With HSE, we obtain for WMo3S6Se2 [#44] a computed smallest valence-to-conduction band gap at the same k-point of 1.482 eV.

Calculations on CrAlF6 [#123] (spins up-up-down) with HSE yield a magnetic moment per atom of 0.12 Bohr magnetons per atom.

With HSE, we obtain for Eu4MgIn3 [#166] (on the lattice of Ca4MgIn3) a DOS within ~0.2 eV of EF of 0.532 states/eV per atom, a spin polarisation near the Fermi level of -6.03 % and a maximum local spin moment of 6.995 μB.

Calculations on TiAgSi2 [#129] with LDA yield a DOS within ~0.2 eV of EF of 0.488 states/eV per atom.

Calculations on Sr4PBiS [#107] (at 2 GPa) with r²SCAN yield an average volume per atom of 33.7 Å³ per atom.

With r2SCAN+D3(BJ), we obtain for carbon tetrafluoride [#15] a ρ of 2.312 g/cm^3, a mean nearest-neighbour (NN) spacing of 1.324 Å and a conventional-cell β of 119.6 deg.

Calculations on W2Ta3C5 [R-3m] with AM05 yield a DOS within ~0.2 eV of EF of 0.388 states/eV per atom.

With mBEEF, we obtain for Ti2MnFePd2Al2 [#115] a DOS within ~0.2 eV of EF of 0.233 states/eV per atom, a spin polarisation near the Fermi level of 63.24 % and a maximum local spin moment of 1.470 μB.

With HSE, we obtain for GaAlPAs [#156] (+3% biaxial strain in the (0001) plane) a computed electronic band gap of 1.55 eV.

With LDA, we obtain for VIn3O6 [R3] (spins ferromagnetic) a magnetic moment per atom of 0.19 Bohr magnetons per atom.

With LDA, we obtain for TiSnPtTe6 [#8] (-3.6% biaxial strain in the (010) plane) a DOS within ~0.2 eV of EF of 0.310 states/eV per atom.

With GW (G0W0 from r2SCAN), we obtain for C10H10Br6IN2P [#12] (at 3 GPa) a computed electronic band gap of 2.22 eV.

Calculations on CoNiW2P4 [#164] (at 3 GPa) with r²SCAN yield a DOS within ~0.2 eV of EF of 0.304 states/eV per atom.

Calculations on NbWS3Se [#156] with optB86b-vdW (remark: doubtful: it includes the strain energy of another functional's geometry) yield a heat of formation of -0.99 eV per atom.

Calculations on Mg4AuCu2Al [#12] with r²SCAN (remark: doubtful: it includes the strain energy of another functional's geometry) yield a heat of formation of -0.19 eV per atom.

Calculations on W3MoO12 [I4mm] (-1% biaxial strain in the (110) plane) with PET-MAD-S 1.6 (machine-learned potential) yield a strain-induced change in total energy of 1.767 meV per atom and an average in-plane stress (tensile positive) of -2.019 GPa.

With MACE-MPA-0+D3(BJ) (machine-learned potential), we obtain for GaYN2 [#164] a bulk modulus K of 114 GPa.

With MACE-MPA-0 (machine-learned potential), we obtain for Mn2Ir5Rh5 [Pmmm] (+4.5% shear strain between [010] and [100]) a strain-induced change in total energy of 16.91 meV per atom and a tangential stress of 8.496 GPa.

With HSE, we obtain for Ni2FeTaO6 [#146] a computed electronic band gap of 3.45 eV.

Calculations on Zn3SSe2 [P3m1] with GGA-PBEsol yield an average volume per atom of 21.3 Å³ per atom.

Calculations on Ti4RuCo4Ni [#123] with GGA-PBEsol yield a DOS within ~0.2 eV of EF of 0.973 states/eV per atom.

Calculations on TiMnIrGe [#216] with vdW-DF3-opt1 yield a wavenumber of the lowest-lying optical phonon at the Brillouin zone centre (negative if imaginary) of 197.7 cm^-1.

With mBEEF, we obtain for Hf2ZrVO8 [#111] a computed electronic band gap of 0.56 eV.

Calculations on PbMgS2 [P3m1] (at 2 GPa) with GLLB-SC yield a computed smallest valence-to-conduction band gap at the same k-point of 2.718 eV.

With r2SCAN+D3(BJ), we obtain for monoclinic CBr4 [C2/c] (at 6 GPa) a distance from C to its farthest first-shell neighbor of 1.940 Å and a change in cell volume of -24.68 %.

Calculations on manganese tellurite [#14] with HSE (remark: not the ground state) yield a magnetic moment per atom of 1.00 Bohr magnetons per atom.

Calculations on Ca2TeF2 [#164] (-1% biaxial strain in the (11-20) plane) with LDA yield an average volume per atom of 19.4 Å³ per atom.

Calculations on LiBiSi2O6 [#146] with HSE yield an average volume per atom of 9.1 Å³ per atom.

With GGA-PBEsol, we obtain for Mg2GaAl3O8 [#160] a heat of formation of -2.87 eV per atom.

With GGA-PBEsol, we obtain for Sr2Al2Se5 [#46] an average volume per atom of 26.0 Å³ per atom.

Calculations on Cs2MnF2Br4 [#139] with GAM yield a maximum local spin moment of 3.239 μB.

Calculations on Fe7Pt [#123] with EAM (force field) (remark: without LO-TO splitting) yield a highest phonon wavenumber at q = 0 (without LO–TO splitting) of 325 cm^-1.